Calculated properties

| crystal | symmetry | system | functional | remark | result |
|---|---|---|---|---|---|
| gaseous RuBr(CO)2 | - | name: bromodicarbonylruthenium | binary-encounter-Bethe (BEB) theory on Hartree-Fock orbitals with an ωB97M-V threshold | not checked against measurements | Maxwellian EII rate coefficient at kT_e = 2 eV 3.9e-16 m³/s |
| amorphous oxide with a metal composition of In:Ga:Zn = 10:1:1 | - | In atom (bonded to 5 O; 3.95 Å from the defect) (the lower in coupling of 2 such) at an O vacancy (charge +2; the missing O was bonded to 4 In; nearest metals In at 2.1 Å, In at 2.4 Å, In at 2.4 Å, In at 2.7 Å and In at 3.6 Å) | HSE06 on r2SCAN geometries | such values missed their lab check, which had only other elements; a learned potential made the glass | ¹¹⁵In C_Q -240 MHz |
| a-In-Sn-Zn-O (In:Sn:Zn = 1:1:1) containing an H_i defect | - | - | HISS | a learned potential made the glass; not checked against measurements | sample-to-sample spread (1σ) in the +1/-1 transition level, with each charge at its most stable site and only the hydride form at charge -1 0.13 eV |
| amorphous In-Ga-Zn oxide (In:Ga:Zn = 5:1:6) | - | O atom (neighbours Ga at 1.90 Å (which has 4 O), Zn at 2.07 Å (4 O), Zn at 2.19 Å (4 O), In at 2.28 Å (5 O)), defect-free, quenched sample 5, 1 eV broadening, energy scale calibrated to ZnO's measured peak | LAK with a full core hole on r2SCAN geometries | not checked against measurements; a learned potential made the glass | O K-edge XAS peak cross-section (1st of 3 peaks) 0.87 Mb; σ_peak (O K-edge, 2nd of 3 peaks) 0.96 Mb; σ_abs at the 3rd of 3 O K-edge peaks 0.39 Mb |
| amorphous oxide with a metal composition of In:Ga:Zn = 1:1:2 | - | Zn atom (bonded to 4 O; 3.02 Å from the defect) at two interstitial H from a split H2 (charge 0; as one H on metal and a hydroxyl; the metals nearest to either H are Zn at 1.6 Å, Zn at 2.5 Å, In at 2.6 Å, In at 2.6 Å and In at 2.8 Å) | LAK on r2SCAN geometries | such values missed their lab check; a learned potential made the glass | ⁶⁷Zn NQCC (C_Q) -25.5 MHz |
| vacant Si site near the boundary between Al2O3 and a Si(001) substrate | - | 1.8 Å into the Si from interface 2, the lower (001) face of Si against Al2O3, at a site bonded to 4 Si | HISS | one site in one model; shallow levels aren't counted; a nearby site is lower; a lower state of another sort isn't counted; the defect moves or rebonds away from this site; includes a wider rearrangement of the stack; the carrier is trapped on other atoms nearby | most stable defect charge state with the Fermi energy at the top of the silicon valence band 0.00 e; stable charge state at the Si CBM -1 e |
| hydroxyl-covered hexagonal La2O3(0001) bearing 10.0 OH groups per square nanometer | - | O atom (bonded to C, and to La of the surface; accepting an H bond from O) of intact adsorbed HCOOH, 0.83 nm⁻² coverage | r2SCAN ΔSCF on r2SCAN+rVV10 geometries | its lab check passed, but had no case like this; one of several forms of this termination; the surface is metastable, as it has a lower form; at best metastable, as a reacted form is lower; a bond of the surface opens; a little less sure, as it converged slowly | BE(O 1s) relative to E_vac of the surface prior to adsorption (single-line experimental calibration) 534.45 eV |
| amorphous In-Ga-Zn oxide (In:Ga:Zn = 3:1:1) | - | In atom (bonded to 6 O and 1 H; to 6 O without the defect; 2.11 Å from the defect) at an O vacancy with one H 2.8 Å away (charge -1; as H on metal; the missing O was bonded to 3 In; the metals nearest to the vacant site are In at 1.6 Å, In at 1.8 Å, In at 2.3 Å, In at 3.2 Å and Ga at 3.6 Å) | HSE06 on r2SCAN geometries | such values missed their lab check, which had only other elements; a learned potential made the glass; it may ionize in a larger cell; metals trap two of the electrons, and in HSE06 such forms are almost never as stable as charge +1 | ¹¹⁵In C_Q 207 MHz |
| solid C10H24Cl2GeN6 (SMILES CN(C)C(=[N][Ge]([Cl])([Cl])[N]=C(N(C)C)N(C)C)N(C)C) | - | molecular crystal, space group P21/c, 4 formula units per primitive cell | rev-vdW-DF2 | - | lowest optical phonon frequency at Γ 23 cm-1 |
| monoclinic HfO2 | P21/c | In on Hf's site next to Nb on Hf's site, charge -1, spin 1/2, about C1 symmetry, nucleus: O with 3 Hf at 2.15 to 2.26 Å and 1 Nb at 2.16 Å, 2.16 Å from the atom with the most spin | HSE06 | - | ¹⁷O HFC principal value A_ii (lowest in magnitude) 5.06 MHz; intermediate-magnitude principal value of the ¹⁷O hyperfine tensor 5.90 MHz; principal component of A(¹⁷O) with the largest absolute value -6.65 MHz; core correction A_1c to the ¹⁷O Fermi-contact hyperfine coupling 1.83 MHz |
| 4H-SiC | - | O_C, 4H host, spin-1/2 defect on the hexagonal carbon lattice site, net charge +1 | PBEsol (partly with r2SCAN force constants) + T-matrix | not checked against measurements; the defect's scattering is probably a little low; a charged defect's resonance can depend on the cell's size; leaves out scattering by the defect's spin or reorientation; from a small supercell, whose images affect the defect strongly | ν_res, lowest resonant scattering frequency of phonons, sharp or broad, from phase shifts 5.4 THz |
| gas-phase dissociative ionization e⁻ + Ge(SMe)4 → Ge(SMe)3 + SMe⁺ (rearranged) + 2 e⁻ | - | - | B2GP-PLYP-D3(BJ)//ωB97X-D3(BJ) | not checked against measurements | thermochemical reaction threshold ΔE(0 K) 11.04 eV |
| first intermediate in the aqueous cleavage of the Si-N bond of Si(CH3)(NH2)2-NHSiH3 (a cluster model of SiCN) by HF with H3PO4 | - | 3 further explicit waters, etchant at 1 mol/L, its parts already together, associative path; at this point: adduct | B3LYP-D4/C-PCM | - | r(Si–N_leaving) 1.744 Å; internuclear separation R(Si–F) of the new bond 1.743 Å; angle of the new bond relative to the bond to the leaving group 89 deg |
| reaction Ru(C2H5)Cp(CO)2* + O* → Ru(C2H5)Cp(CO)* + CO2* on Ru(10-15) precovered with 5.9 O per nm² | - | A = 1.69 nm² | rev-vdW-DF2 | the barrier may be far too high, as the path may not begin at the reactant's lowest pose; the layer rearranges into a higher form than its reference, and a lower one may exist; the search may have missed a lower arrangement of the layer; the barrier may be too low, as DFT didn't follow the whole path; DFT didn't follow the whole path | TS Ru···C distance (bond cleavage) 2.03 Å; d_TS(C-O), forming bond 1.71 Å; modulus of the imaginary harmonic frequency of the transition structure on a rigid slab 350 cm-1; net QTAIM charge on the adsorbate in the transition state -1.32 e; ZPE(TS) − ZPE(reactant state) -0.02 eV |
| Ni2Si | Pnma | interstitial S, most stable site, S next to 4 Ni and 2 Si | r²SCAN | - | S LVM energy (lowest of 3 modes, fixed host) 34 meV; S LVM energy (middle of 3 modes, fixed host) 45 meV; highest S vibrational frequency ħω in the rigid-lattice approximation 52 meV |
| hexagonal wurtzite Al0.67Sc0.33N(0001) slab between the Ti-terminated (111) surfaces of two TiN electrodes shorted together | - | 8 cation planes thick, ordered alloy with zigzag chains of the rarer cation, rock-salt TiN strained to fit the film, single domain, with Al in place of the metal of the electrode's first plane at its top interface, polarized away from the top interface | RPBE on r2SCAN+rVV10 geometries | not checked against measurements; the electrode is strained by up to 5.6%; an interface reacted | electric field in the film perpendicular to the interfaces (positive in the polarisation direction) 6.2 MV/cm |
| Al | Fm-3m | Rh migration by the vacancy mechanism, on Al's site, paired with a vacancy of Al | optB86b-vdW on r2SCAN geometries | the same calculation in r2SCAN missed its lab check on differences between solutes | intrinsic diffusion activation energy (equilibrium vacancies) 1.87 eV; extrinsic diffusion activation energy (fixed vacancy concentration) 1.35 eV |
| AlSb (F-43m) with Te on 6.25% of the Sb sites (1.1×10²¹ cm⁻³) | - | periodic array of neutral dopants, at the undoped r2SCAN+rVV10 lattice, no spin-orbit coupling | r²SCAN | not checked against measurements; the sampled k-points may miss some valleys | Fermi energy E_F above the conduction-band minimum (CBM) 0.261 eV |
| Si | Fd-3m, no. 227 | O_Si at the 90° Shockley partial, Burgers vector 1/6⟨112⟩, line along ⟨110⟩, glide plane (111), core structure: glide set, with the single-period reconstruction, one defect per 15.4 Å of line | dielectric-dependent r2SCAN hybrid on r2SCAN geometries | the same calculation in r2SCAN missed its lab check | E_b to the dislocation (q = 0, E_b > 0 attractive) 2.64 eV |
| h-BN | P63/mmc | Al on B's site next to B on N's site, at the measured lattice, charge -1, spin 1/2, about Cs symmetry, nucleus: B with 3 B at 1.62 to 1.82 Å and 1 Al at 1.91 Å, part of the defect and with the most spin | HSE06 | - | ¹¹B quadrupolar coupling constant C_Q 2.72 MHz; quadrupolar asymmetry parameter η_Q 0.40; atomic spin population (Voronoi partitioning) 0.513 electrons; N_s↑ − N_s↓ in the atom's PAW sphere 0.043 electrons; PAW-sphere p spin population of the atom 0.274 electrons |
| gas-phase adduct of Ti(CH3O)Cl3 with CH3OH preceding protonolysis to Ti(CH3O)2Cl2 and HCl | - | in the singlet electronic state | ωB97X-D3(BJ) | - | r_Ti–Cl (bond cleaved in the reaction) 2.26 Å; bond order (Mayer) of the Ti–Cl bond broken on going from reactants to products 0.94; r_H–O (bond cleaved in the reaction) 0.97 Å; bond order (Mayer) of the H–O bond broken on going from reactants to products 0.94; r_Ti–O (bond formed during the reaction) 2.22 Å; Mayer bond order of the new Ti–O bond made by the reaction 0.32 |
| LaF3(0001) surface | - | ligand transfer F* + TaCl5 → Cl* + TaFCl4, which hands Cl to a top La atom (originally bonded to 9 F), cell area 1.33 nm² | r2SCAN+rVV10 | other bonds change too | new chlorine–lanthanum bond length in the product 2.92 Å |
| gas-phase ion-pair formation e⁻ + Pt(CO)2(NCMe) → Pt(CO)(NCMe)⁻ (rearranged) + CO⁺ + e⁻ | - | NCMe: acetonitrile | PBE0-D3(BJ)//ωB97X-D3(BJ) | not checked against measurements | thermochemical reaction threshold ΔE(0 K) 14.20 eV |
| clean AlAs(110) | - | reaction Te(C2H5)2(g) → TeC2H5* + C2H5* (dissociative adsorption; TeC2H5 goes to the As atom and C2H5 to the Al atom) at two bonded surface atoms (bare Al and bare As), 1.36 nm² cell | transition-state theory on rev-vdW-DF2//r2SCAN+rVV10 | r2SCAN+rVV10 missed its lab check on barriers | log10 of the rate constant (s⁻¹) for reaction from the adsorbed state at 400 °C 3.0; log10 of the rate constant (s⁻¹) for reaction from the adsorbed state at 550 °C 4.9; log10 of the rate constant (s⁻¹) for reaction from the adsorbed state at 700 °C 6.3 |